First-principles data

180° domain boundary on (21-30) in wurtzite Al0.704Sc0.296N, IDB* with kinks 2.5 u.c. apart, migration step = shift of the existing kinks, one random sample, N = 216 sites
functional: HSE06 on r2SCAN+rVV10 geometries
remark: not checked against measurements
areal energy density of the domain wall: 220 mJ/m²

Si(100)-(2×1) with Cl-saturated dimers (1 Cl on each dimer Si), one impact of a neutral 35 eV Ar atom, incident along the normal, aimed at a point 0.1 Å from the highest atom, which is Cl, on a line that passes 0.10 Å from Cl 1.9 Å above the top and 0.67 Å from Si at the top, slab at 0 K
functional: RPBE on r2SCAN geometries
remark: not checked against measurements; one trajectory, not a mean
reaction energy for initial slab + free projectile → relaxed slab + outgoing species at rest: 8.51 eV

thiophene adsorbed on bare C54-TiSi2(001), associative (non-dissociative) adsorption at 0.64 nm⁻²
functional: rev-vdW-DF2
remark: not checked against measurements; the thin slab distorts; the surface is metastable, as it has a lower form
binding energy to the surface (negative if bound): -1.74 eV

bare TiN(100), O atom (bonded to O, and to Ti of the surface; one of 2 alike) of intact adsorbed O2, coverage 0.86 per nm²
functional: PBEsol ΔSCF on r2SCAN+rVV10 geometries
remark: not checked against measurements
ΔBE(O 1s) vs. O bonded to 2 H in gas-phase H2O, after adding the work function Φ of the adsorbate-free surface: -5.77 eV

amorphous Al2O3 with 7.2×10¹⁴ OH/cm², MoOCl4 adsorbed on a full inhibitor layer of acetic acid (bound by AcOH + OH* → C2H3O2* + H2O; 5.4 per nm²), surface cell area 1.11 nm², p = 10 Pa
functional: transition-state theory on optB88-vdW//r2SCAN+rVV10
remark: not checked against measurements; one patch of a glass that a learned potential made; the reference layer relaxed to a lower form; the slab has a lower form; with estimated vibrations
log10 of the equilibrium fractional coverage of the molecular (non-dissociated) precursor state at 400 °C, ignoring its reactions: -6.3

amorphous form of Ga2O3, Ga atom (neighbours O at 1.82, 1.83, 1.84 and 1.96 Å; nearest metal Ga at 2.79 Å; 2.94 Å from the defect) at interstitial H (charge 0; as unbonded H; nearest metals Ga at 2.4 Å, Ga at 2.7 Å, Ga at 2.8 Å, Ga at 2.9 Å and Ga at 3.0 Å)
functional: LAK on r2SCAN geometries
remark: a learned potential made the glass; this form is never the stable one in HSE06
s-orbital spin population in the atom's PAW sphere: -0.001 electrons
p-projected spin density integrated over the atomic PAW sphere: -0.001 electrons
spin-up minus spin-down d occupation in the atom's PAW sphere: 0.000 electrons

reaction Ru(EtCp)(dmpd)* + O* → Ru(cyclo[C(CHCH3)CHCHCHCH])(dmpd)* + OH* on Ru(0001) precovered with 7.5 O per nm², 1.59 nm² cell, dmpd: 2,4-dimethylpentadienyl
functional: optB88-vdW//rev-vdW-DF2
remark: the same calculation in rev-vdW-DF2 missed its lab check on clean surfaces' barriers; the barrier may be too high, as the path starts above the reactants' lowest state
ΔE‡ from the separately adsorbed reactants: 1.52 eV

polar orthorhombic (Pca21) HfO2 with Al on 6.25% of the cation sites and Ta on 6.25% of the cation sites, stress-free, one quasi-random Hf28Al2Ta2O64 cell
functional: HSE06
mean static k value at fixed strain: 22.3
static dielectric constant along the long a axis at fixed strain: 18.6
clamped static relative permittivity along b: 24.3
static dielectric constant parallel to the polarization axis c at constant strain: 24.0

free-standing (010) slab of antipolar orthorhombic (Pbca) ZrO2 with 6 cation layers, indexed to lattice parameters 10.1, 5.3 and 5.1 Å, clean slab with relaxed in-plane lattice vectors, areas of the bulk-truncated slab
functional: r2SCAN+rVV10
remark: not checked against measurements
surface energy σ (mean of both faces): 1.94 J m-2
relative energy with the bulk monoclinic (P21/c) phase set to zero: 537.0 meV per cation
bulk energy of the parent phase with respect to monoclinic P21/c bulk: 21.0 meV per cation
magnitude of the vacuum-level step across the film: 0.00 eV

the reaction CH3C(O)O* + O* → CH2C(O)O* + OH* on Mo(110)
functional: optB88-vdW//rev-vdW-DF2
remark: the same calculation in rev-vdW-DF2 missed its lab check
ΔE‡ from the separately adsorbed reactants: 1.40 eV

peroxide state of self-trapped holes (charge +2) in amorphous In-Ga oxide with cation ratio In:Ga = 2:1, within a few Å of a VBM O site, initial bond lengths: O–Ga 1.82 Å, O–In 2.11 and 2.25 Å
functional: HSE06
remark: a learned potential made the glass; not checked against measurements, and a related check on crystals missed; a single hole may be bound too weakly; one site in one model
effective electron–electron correlation energy U: -0.59 eV

freestanding HfO2 membrane with (110) faces and 6 cation layers, derived from the tetragonal P42/nmc polymorph, hkl in the 3.6 × 3.6 × 5.2 Å cell setting, NH-for-O substitution at 1 per 26 Å² on each face
functional: r2SCAN+rVV10
remark: not checked against measurements; the film left that phase as it relaxed, and what it became depends on the search
cation Bader charge averaged over cation layer 1 on both sides (layer 1 = outermost): 2.55 e
cation Bader charge averaged over cation layer 2 on both sides (layer 1 = outermost): 2.66 e
cation Bader charge averaged over cation layer 3 on both sides (layer 1 = outermost): 2.67 e

the gas-phase reaction Zr(CH3)2Cp2 → Zr(CH3)Cp2 + CH3
functional: rev-vdW-DF2//PBE0-D3(BJ)
remark: not checked against measurements
enthalpy of reaction at 298 K: 261.2 kJ mol⁻¹

β-Si3N4 (P63/m), vacancy-Ti pair (VN–TiSi), charge +1, on the N site with 3 Si at 1.73 Å, atom: N with 2 Si at 1.72 to 1.73 Å and 1 Ti at 1.87 Å, 1.9 Å from the defect
functional: PBEsol ΔSCF on r2SCAN geometries
remark: such values missed their lab check
ΔE_B(N 1s) relative to the same site in the perfect lattice: -0.02 eV
N 1s core-level shift with respect to the site-averaged pristine bulk value: 0.08 eV

wurtzite AlN, Cd-for-Al substitution (CdAl), defect charge -1, conc. 1E20 cm-3, w/o free-carrier scattering, directional avg.
functional: r2SCAN + T-matrix and Boltzmann transport
remark: this method missed its lab check on dopants that give free carriers; the defect's scattering is probably a little low
κ_L at 200 K: 178 W/(m K)
κ_L at 400 K: 106 W/(m K)
κ_L at 600 K: 76.9 W/(m K)

diffusion of the Co self-interstitial along the Σ5 (310)[001] symmetric tilt grain boundary in fluorite CoSi2
functional: PBEsol
remark: not checked against measurements
energy of the defect at the boundary minus that of the same defect in bulk CoSi2: -0.13 eV

low-density non-crystalline InGaZnO4 (mass density 5.53 g/cm³), Ga atom (bonded to 4 O; 3.99 Å from the defect) at an O vacancy holding two H (charge +2; as one H on metal and a hydroxyl; the missing O was bonded to 3 In and 1 Ga; nearest metals Ga at 1.9 Å, In at 2.3 Å, In at 2.4 Å, In at 2.6 Å and In at 3.5 Å)
functional: LAK on r2SCAN geometries
remark: such values missed their lab check; a learned potential made the glass; includes a lasting rearrangement of the glass
nuclear quadrupole coupling constant C_Q of ⁷¹Ga: 17.9 MHz

stack of ZrO2 (monoclinic, (010) orientation) between TiN(001) electrodes with its oxygen content raised by 5.5 atoms/nm², Ti atom (bonded to 2 O at 1.95 to 2.23 Å and 4 N at 1.97 to 2.19 Å; 3.1 Å from the defect's centre; in the electrode's outer plane) at Al on N's site (2.0 Å into the monoclinic ZrO2(010) from the electrode's outer plane) in a stack
functional: r2SCAN ΔSCF
remark: atoms' shifts narrowly missed their lab check; one small model of the interface; includes a wider rearrangement of the stack; atoms move off their sites
Ti 2p CLS vs. the same atom with the defect absent: -0.49 eV

Ir(CH2CHCCH2)Cp adsorbed on Ir(111)
functional: rev-vdW-DF2
remark: this method missed its lab check
formation energy (reference species: Ir(s), CH4(g), H2(g)): 7.70 eV

gas-phase oxygen transfer Ru(chd)(CO)2 + N2O → RuO(chd)(CO)2 + N2, chd: 1,3-cyclohexadiene
functional: ωB97X-D3(BJ)
remark: a species has a lower, rearranged form
newly formed Ru–O bond distance in product 1: 1.72 angstrom
Mayer's bond order for the new ruthenium-oxygen bond in the first-listed product: 1.60
net atomic charge of Ru in the first product by Hirshfeld partitioning: 0.44 e

reaction SiF* + H* → HF* + Si* on Ni/Si-terminated NiSi(010) (axes b < a < c)
functional: harmonic transition-state theory on RPBE//rev-vdW-DF2
200 °C forward rate constant per site at unit coverages, log10(k/s⁻¹): -10.1
300 °C forward rate constant per site at unit coverages, log10(k/s⁻¹): -6.0
400 °C forward rate constant per site at unit coverages, log10(k/s⁻¹): -3.1
log10 of the reverse rate coefficient in s⁻¹ per surface site at 300 °C, for unit coverages of the reacting species: 8.1

the gas-phase reaction Ta((CH3)3CN)(N(CH3)2)3 → Ta((CH3)3CN)(N(CH3)2)2 + N(CH3)2
functional: r2SCAN-D4//PBE0-D3(BJ)
remark: not checked against measurements
enthalpy of reaction at 298 K: 357.2 kJ mol⁻¹

P21/c HfO2 with 3.12% of the cations replaced by Sr, charge-balanced by O vacancies at 1.56% site concentration, lattice-matched to the polar phase's (001) plane under -2% biaxial strain, own minimum-energy orientation, cation disorder from a single Hf31SrO63 SQS
functional: LDA
remark: not checked against measurements
shortest edge length of the pseudo-cubic unit cell: 4.882 angstrom
second-longest pseudocubic lattice parameter: 5.089 angstrom
longest pseudocubic lattice parameter: 5.303 angstrom

(2×1) phase of H-capped Si(001), reaction Si2Cl6(g) + H* → SiCl3* + SiHCl3(g) (exchange with a surface group; the two bonds swap partners) at a surface Ge atom next to Si, lateral cell size 2.36 nm²
functional: transition-state theory on HSE06-D3(BJ)//r2SCAN+rVV10 with a ωB97M-V cluster correction
remark: not checked against measurements; a lower path may exist
log10 reaction rate (s⁻¹ per free site, from the gas, 1 Torr, 400 °C): -15.4
log10 reaction rate (s⁻¹ per free site, from the gas, 1 Torr, 600 °C): -11.5
log10 reaction rate (s⁻¹ per free site, from the gas, 1 Torr, 800 °C): -9.1
log10 reaction rate (s⁻¹ per free site, from the gas, 1 Torr, 1000 °C): -7.4
log10 of the first-order rate constant in s⁻¹ for barrier crossing from the adsorbed state at 400 °C: -7.4
log10 of the first-order rate constant in s⁻¹ for barrier crossing from the adsorbed state at 600 °C: -2.6